Computed values

Crystal	Space group	Case	Theory	Remark	²⁹Si Fermi contact term [MHz]	Axial component b of the ²⁹Si hyperfine tensor (A∥ = a + 2b) [MHz]
diamond cubic elemental silicon	Fd$\bar{3}$m	Al substitutional complexed with Cr at an interstitial site (Al$_{Si}$–Cr$_{i}$), charge +1, spin 2, about Cs symmetry, nucleus: Si with 3 Si at 2.35 to 2.37 Å, 1 Al at 2.55 Å and 1 Cr at 2.65 Å, 2.65 Å from the atom with the most spin, mean of 2 alike	PBEsol on HSE06 geometries	the isotropic part lacks core polarization	4.63	1.97